Computed values

crystal	case	theory	remark	result
one HCl molecule on free-standing monolayer h-BN with a ten-atom hole (two fused rings) whose 8 rim atoms each carry one H	the relaxed defect's two sides differ, and one is called the upper, in its physisorption well on the upper side	r2SCAN+rVV10	-	height of its centre of mass above the sheet's mid-plane 2.55 Å; lateral COM distance from the defect centre 1.91 Å; angle between the line from the molecule's Cl to its H and the normal that points away from the sheet 142 degrees; net charge of the molecule from Bader analysis -0.05 e; shortest H(molecule)–N(sheet) distance 2.01 Å; Cl-H bond length in the molecule 1.302 Å
one N2 molecule on free-standing monolayer 1H-MoS2 with one S vacancy in the upper face	chemisorbed	r2SCAN+rVV10	one such state, which may not be the lowest	height of its centre of mass above the sheet's mid-plane 1.90 Å; lateral COM distance from the defect centre 0.00 Å; acute angle between the molecule's axis and the sheet's normal 0 degrees; net charge of the molecule from Bader analysis -0.71 e; shortest N(molecule)–Mo(sheet) distance 2.24 Å; N-N bond length in the molecule 1.198 Å